- ordered SnS₀.₅Se₀.₂₅Te₀.₂₅ in C2/m, no. 12: MACE-MPA-0 (machine-learned potential) volume 27.6 Å3/atom
- ordered Cd₀.₅Zn₀.₅Se in R3m, no. 160: PBE second-order elastic constant C33 91.03 GPa, second-order elastic constant C44 17.19 GPa, Voigt-Reuss-Hill Poisson ratio ν_VRH 0.325, polycrystalline longitudinal elastic wave velocity vl 3.782 km s⁻¹, shear sound speed (polycrystalline) 1.926 km s⁻¹, θD from elastic constants 215.3 K
- GeO2 in C2221: vdW-DF-cx (remark: doubtful: it includes the strain energy of another functional's geometry) heat of formation -1.44 eV/atom [measured: GeO2 (phase not stated): formation enthalpy = -580 kJ/mol (298 K)]
- WSiO4 in Pnna: MACE-MPA-0 (machine-learned potential) volume 13.8 Å3/atom
- perovskite lanthanum titanium trioxide in Pnma, no. 62: PBEsol longest O–X distance (X = first-shell neighbor) 2.004 angstrom
- CrGaMn₄O₇ in P6₃/mmc, no. 194: r2SCAN calculated k-mesh bandgap (can be wider than the actual bandgap, values under 0.1 eV given as 0) 0.29 eV
- ordered BaZr₀.₅Ti₀.₅O₃ in Fm3̄m, no. 225, uniaxial [001] strain of -0.5%: PET-MAD-S 1.6 (machine-learned potential) volume 13.7 Å3/atom
- InVTe4 in P-6m2, no spin: LDA (VWN) (remark: doubtful: it includes the strain energy of another functional's geometry) total energy referenced to the ferromagnetically initialised calculation -70.85 meV per V atom
- CrAlO2Cl2 in Pmm2, +3% uniaxial strain along [010]: rev-vdW-DF2 (remark: doubtful) directionally averaged hole effective mass (harmonic mean) 1.172 m_0
- In2AlPAs2 in Imm2: PBEsol+D3(BJ) volume 25.1 Å3/atom
- monoclinic cadmium orthotellurate, +1% biaxial strain parallel to (001): PBEsol directionally averaged hole effective mass (harmonic mean) 1.437 m_0, total energy per atom referenced to zero strain 1.417 meV atom⁻¹, avg. in-plane stress (+ = tension) 1.935 GPa
- monoclinic Cr₃Se₄ in C2/m, no. 12, uniaxial [010] strain of +2%: PBE calculated bandgap energy 0.00 eV
- Ta2HfSi6 in C222: PBEsol volume 14.7 Å3/atom
- MnPtO3 in R3c: r2SCAN (remark: doubtful: the gap is so narrow that the bands may be crossed or inverted) calculated direct band gap 0.276 eV
- Ag₅O₆Pb₂ in P3̄1m, no. 162, uniaxial [0001] strain of -3.6%: vdW-DF-C09 electronic density of states near the Fermi level (within about 0.4 eV) 0.124 states/eV per atom, total energy per atom referenced to zero strain 7.174 meV atom⁻¹, σ (uniaxial, tension positive) -3.976 GPa
- Pb2HfRuO6 in I4/m, +2.4% biaxial strain in the (110) plane: CHGNet 0.3.0 (machine-learned potential) total energy per atom referenced to zero strain 11.21 meV atom⁻¹, avg. in-plane stress (+ = tension) 5.520 GPa
- ordered PdNiGe₀.₅Si₁.₅ in Pm, no. 6: WC electronic density of states near the Fermi level (within about 0.2 eV) 0.337 states/eV per atom
- epsilon-cobalt monosilicide, 4 GPa: r2SCAN melting temperature Tm 2077 K [measured: CoSi (B20, P213) at ambient pressure: melting point = 1460 °C]
- tetragonal tungsten trioxide in P4/nmm, no. 129: LDA calculated direct band gap 0.525 eV [measured: WO3 (P21/c): smallest direct gap = 3.5 eV (direct optical gap, photoelectrochemical)]
- Hg2SeTe in R3m: PBE volume 33.7 Å3/atom
- Al₂GaO₆Sc in Cm, no. 8: PBEsol mean distance between the scandium site and the 4 closest atoms 1.988 angstrom
- rubidium hexafluoroarsenate in R3̄, no. 148: r2SCAN+rVV10+SOC heat of formation -2.70 eV/atom
- FeMnNi₆ in P4/mmm, no. 123, 5 GPa: WC calculated bandgap energy 0.00 eV
- niobium iron antimonide in F4̄3m, no. 216: r2SCAN volume 17.3 Å3/atom